Computed values

Calculations on Ga3NiSc in Pnma with r2SCAN yield an optical reflectivity R at 450 nm of 54 %, an optical reflectivity R at 550 nm of 49 %, an optical reflectivity R at 633 nm of 53 % and an optical reflectivity R at 650 nm of 54 %.

Calculations on Si2Tc2Th in I4/mmm with r2SCAN yield an optical reflectivity R at 450 nm of 43 %, an optical reflectivity R at 550 nm of 39 %, an optical reflectivity R at 633 nm of 44 % and an optical reflectivity R at 650 nm of 46 %.

With r²SCAN+rVV10, we obtain for Bi2La4SSe in Imma an optical reflectivity R at 450 nm of 36 %, an optical reflectivity R at 550 nm of 32 %, an optical reflectivity R at 633 nm of 28 % and an optical reflectivity R at 650 nm of 28 %.

With r2SCAN, we obtain for BaPd2Sn2 in C2/m an optical reflectivity R at 450 nm of 38 %, an optical reflectivity R at 550 nm of 55 %, an optical reflectivity R at 633 nm of 59 % and an optical reflectivity R at 650 nm of 58 %.

With r2SCAN, we obtain for Ge6Pt4Sc5 in Immm an optical reflectivity R at 450 nm of 49 %, an optical reflectivity R at 550 nm of 48 %, an optical reflectivity R at 633 nm of 50 % and an optical reflectivity R at 650 nm of 50 %.

Calculations on N6NbSc2Zr3 in C2/m with r2SCAN yield an optical reflectivity R at 450 nm of 52 %, an optical reflectivity R at 550 nm of 80 %, an optical reflectivity R at 633 nm of 84 % and an optical reflectivity R at 650 nm of 85 %.

With r2SCAN, we obtain for AgScZr2 in Cm an optical reflectivity R at 450 nm of 57 %, an optical reflectivity R at 550 nm of 59 %, an optical reflectivity R at 633 nm of 60 % and an optical reflectivity R at 650 nm of 60 %.

With r2SCAN, we obtain for Au3LaZn9 in C2/m an optical reflectivity R at 450 nm of 61 %, an optical reflectivity R at 550 nm of 65 %, an optical reflectivity R at 633 nm of 69 % and an optical reflectivity R at 650 nm of 70 %.

With r2SCAN, we obtain for Sc3Ru2 in I4/mmm an optical reflectivity R at 450 nm of 40 %, an optical reflectivity R at 550 nm of 46 %, an optical reflectivity R at 633 nm of 52 % and an optical reflectivity R at 650 nm of 53 %.

With r2SCAN, we obtain for Cu9GaZn2 in P4/mmm an optical reflectivity R at 450 nm of 53 %, an optical reflectivity R at 550 nm of 64 %, an optical reflectivity R at 633 nm of 85 % and an optical reflectivity R at 650 nm of 88 %.

Calculations on Mg2RuB6 in Pbam with r2SCAN yield an optical reflectivity R at 450 nm of 40 %, an optical reflectivity R at 550 nm of 38 %, an optical reflectivity R at 633 nm of 37 % and an optical reflectivity R at 650 nm of 38 %.

With r2SCAN, we obtain for Pd6Zn5Zr in Cmmm an optical reflectivity R at 450 nm of 54 %, an optical reflectivity R at 550 nm of 55 %, an optical reflectivity R at 633 nm of 58 % and an optical reflectivity R at 650 nm of 57 %.

Calculations on In2MgPdPt2Zr3 in Amm2 with r2SCAN yield an optical reflectivity R at 450 nm of 50 %, an optical reflectivity R at 550 nm of 57 %, an optical reflectivity R at 633 nm of 59 % and an optical reflectivity R at 650 nm of 60 %.

With r2SCAN, we obtain for As6Ca3Hf2Sc in C2/m an optical reflectivity R at 450 nm of 29 %, an optical reflectivity R at 550 nm of 42 %, an optical reflectivity R at 633 nm of 41 % and an optical reflectivity R at 650 nm of 40 %.

With r2SCAN, we obtain for Y2Rh3GaSi4 in P-4m2 an optical reflectivity R at 450 nm of 43 %, an optical reflectivity R at 550 nm of 40 %, an optical reflectivity R at 633 nm of 51 % and an optical reflectivity R at 650 nm of 52 %.

With r2SCAN, we obtain for Ca4SbSi in P4/mmm an optical reflectivity R at 450 nm of 32 %, an optical reflectivity R at 550 nm of 30 %, an optical reflectivity R at 633 nm of 27 % and an optical reflectivity R at 650 nm of 26 %.

With r2SCAN, we obtain for VWMo2 in P4/mmm an optical reflectivity R at 450 nm of 56 %, an optical reflectivity R at 550 nm of 57 %, an optical reflectivity R at 633 nm of 60 % and an optical reflectivity R at 650 nm of 61 %.

Calculations on B20 FeGe in P213 with r2SCAN yield an optical reflectivity R at 450 nm of 49 %, an optical reflectivity R at 550 nm of 49 %, an optical reflectivity R at 633 nm of 51 % and an optical reflectivity R at 650 nm of 51 %.

Calculations on CoLaY3 in Pm-3m with r2SCAN yield an optical reflectivity R at 450 nm of 53 %, an optical reflectivity R at 550 nm of 51 %, an optical reflectivity R at 633 nm of 54 % and an optical reflectivity R at 650 nm of 54 %.

Calculations on Ca3ScSe4 in P4/mmm with r2SCAN yield an optical reflectivity R at 450 nm of 18 %, an optical reflectivity R at 550 nm of 13 %, an optical reflectivity R at 633 nm of 8 % and an optical reflectivity R at 650 nm of 8 %.

Calculations on FeMn4Nb5 in P4/mmm with r2SCAN yield an optical reflectivity R at 450 nm of 61 %, an optical reflectivity R at 550 nm of 63 %, an optical reflectivity R at 633 nm of 63 % and an optical reflectivity R at 650 nm of 62 %.

Calculations on As4InLa2Rh3 in P-4m2 with r2SCAN yield an optical reflectivity R at 450 nm of 44 %, an optical reflectivity R at 550 nm of 46 %, an optical reflectivity R at 633 nm of 46 % and an optical reflectivity R at 650 nm of 47 %.

Calculations on CuPtSr2 in Amm2 with r2SCAN yield an optical reflectivity R at 450 nm of 42 %, an optical reflectivity R at 550 nm of 46 %, an optical reflectivity R at 633 nm of 48 % and an optical reflectivity R at 650 nm of 47 %.

Calculations on Ag2Mg8Pt in C2/m with r2SCAN yield an optical reflectivity R at 450 nm of 73 %, an optical reflectivity R at 550 nm of 78 %, an optical reflectivity R at 633 nm of 73 % and an optical reflectivity R at 650 nm of 71 %.